Computed values

GaF3(01-12) at its fivefold site, reaction Ga* + 3 F* + 2 PMe3(g) → Ga vacancy + GaF3(PMe3)2(g) at a top Ga atom (originally bonded to 5 F), 2.01 nm² cell
functional: HSE06-D3(BJ)//r2SCAN+rVV10
remark: not checked against measurements
overall reaction energy per removed atom: 1.73 eV

(010) surface of YF3, reaction Y* + 3 F* + HCl(g) → Y vacancy + YF2Cl(g) + HF(g) at a top Y atom (originally bonded to 8 F), 1.66 nm² cell
functional: HSE06-D3(BJ)//r2SCAN+rVV10
remark: r2SCAN+rVV10 missed its lab check on which materials etch
overall reaction energy per removed atom: 5.91 eV

ScF3(100) (6-fold coordinated site), reaction Sc* + 3 F* + 3 SiCl4(g) → Sc vacancy + ScCl3(g) + 3 SiFCl3(g) at a top Sc atom (originally bonded to 6 F), 1.62 nm² cell
functional: HSE06-D3(BJ)//r2SCAN+rVV10
remark: r2SCAN+rVV10 missed its lab check on which materials etch; includes a rearrangement of the surface; the vacancy's form may be peculiar to r2SCAN+rVV10
overall reaction energy per removed atom: 4.00 eV

(-111)-oriented β-ZrF4 surface, reaction Zr* + 4 F* + SiI4(g) → Zr vacancy + ZrF3I(g) + SiFI3(g) at a top Zr atom (originally bonded to 6 F), 1.80 nm² cell
functional: rev-vdW-DF2//r2SCAN+rVV10
remark: r2SCAN+rVV10 missed its lab check on which materials etch
overall reaction energy per removed atom: 1.89 eV

(110) surface of ZnF2, reaction Zn* + 2 F* + 2 H(Me2amd)(g) → Zn vacancy + Zn(Me2amd)2(g) + 2 HF(g) (Me2amd = N,N'-dimethylacetamidinate) at a top Zn atom (originally bonded to 5 F), 1.65 nm² cell
functional: RPBE//r2SCAN+rVV10
remark: r2SCAN+rVV10 missed its lab check on which materials etch
overall reaction energy per removed atom: 2.16 eV

a-AlF3, reaction Al* + 3 F* + 3 SiBr4(g) → Al vacancy + AlBr3(g) + 3 SiFBr3(g) at a top Al atom (originally bonded to 5 F), 1.39 nm² cell
functional: ωB97M-V//r2SCAN+rVV10
remark: r2SCAN+rVV10 missed its lab check on which materials etch; one site of one small amorphous model
overall reaction energy per removed atom: 3.25 eV

fluorinated α-Al2O3(0001) with 10.2 F/nm², reaction Al* + 3 F* + 2 SiBr4(g) → Al vacancy + AlFBr2(g) + 2 SiFBr3(g) at a top Al atom (originally bonded to 3 F and 3 O), in a rebuilt form of the surface, 1.37 nm² cell
functional: rev-vdW-DF2//r2SCAN+rVV10
remark: r2SCAN+rVV10 missed its lab check on which materials etch; the starting site has a lower form; the surface has many rebuilt forms, and lower ones may exist
overall reaction energy per removed atom: 3.56 eV

chlorinated monoclinic HfO2(-111), with 9.2 Cl per nm², reaction Hf* + 4 Cl* + 3 CH4(g) → Hf vacancy + HfCl(CH3)3(g) + 3 HCl(g) at a top Hf atom (originally bonded to 4 O and 3 Cl), 1.31 nm² cell
functional: rev-vdW-DF2//r2SCAN+rVV10
remark: r2SCAN+rVV10 missed its lab check on which materials etch; includes the strain of a crowded layer; may include a rearrangement of the surface
overall reaction energy per removed atom: 7.22 eV

amorphous HfF4, reaction Hf* + 4 F* + 2 pyridine(g) → Hf vacancy + HfF4(py)2(g) (py = pyridine) at a top Hf atom (originally bonded to 6 F), 1.39 nm² cell
functional: ωB97M-V//r2SCAN+rVV10
remark: not checked against measurements; one site of one small amorphous model
overall reaction energy per removed atom: 0.77 eV

surface-fluorinated bixbyite In2O3(111) (F coverage: 3.4 atoms/nm²), reaction In* + 3 F* + TMEDA(g) → In vacancy + InF3(TMEDA)(g) (TMEDA = tetramethylethylenediamine) at a top In atom (originally bonded to 3 O and 3 F), 1.78 nm² cell
functional: rev-vdW-DF2//r2SCAN+rVV10
remark: not checked against measurements
overall reaction energy per removed atom: 3.32 eV

bare wurtzite ZnO(10-10), reaction Zn* + 2 HCl(g) + N2H4(g) → Zn vacancy holding 2 H + ZnCl2(N2H4)(g) at a top Zn atom (originally bonded to 3 O), 1.34 nm² cell
functional: ωB97M-V//r2SCAN+rVV10
remark: not checked against measurements
overall reaction energy per removed atom: -2.24 eV

bulk CuCl2 (C2/m), etch reaction CuCl2(s) + CH3CN(g) → CuCl2(CH3CN)(g)
functional: r2SCAN+rVV10
overall reaction energy per removed atom: 1.04 eV

(0001) surface of LaF3, reaction La* + 3 F* + NH3(g) → La vacancy + LaF3(NH3)(g) at a top La atom (originally bonded to 9 F), 1.33 nm² cell
functional: RPBE//r2SCAN+rVV10
remark: not checked against measurements
overall reaction energy per removed atom: 2.32 eV

(01-12) surface of InF3, reaction In* + 3 F* + H2(g) → In vacancy + InHF2(g) + HF(g) at a top In atom (originally bonded to 6 F), 1.17 nm² cell
functional: r2SCAN+rVV10
remark: this method missed its lab check on which materials etch
overall reaction energy per removed atom: 5.16 eV

bulk CoCl2 (R-3m), etch reaction CoCl2(s) + 2 PEt3(g) → CoCl2(PEt3)2(g)
functional: r2SCAN+rVV10
remark: another spin state is close in energy
overall reaction energy per removed atom: -0.93 eV

clean CaO(100), reaction Ca* + 2 Hacac(g) → Ca vacancy holding 2 H + Ca(acac)2(g) at a top Ca atom (originally bonded to 5 O), 1.37 nm² cell
functional: HSE06-D3(BJ)//r2SCAN+rVV10
remark: r2SCAN+rVV10 missed its lab check on which materials etch
overall reaction energy per removed atom: -0.32 eV